Task: estimate the PBEsol (partly with r2SCAN force constants) + T-matrix and Boltzmann transport result for the point defect P_Sb in gallium(III) antimonide (neutral, defect concentration 1 × 10²⁰ cm⁻³) (remark: the same calculation in r2SCAN missed its lab check; the host's gap nearly or wholly closes in this functional).
Answer: lattice thermal conductivity at 300 K (free paths limited by boundaries to 20 nm) 3.44 W/(m K), lattice thermal conductivity at 300 K (free paths limited by boundaries to 100 nm) 7.05 W/(m K) and lattice thermal conductivity at 300 K (free paths limited by boundaries to 1000 nm) 14.0 W/(m K)